First-principles data

1. Pt2Cu in I4/mmm: EAM (force field) atomic volume 13.6 Å^3/atom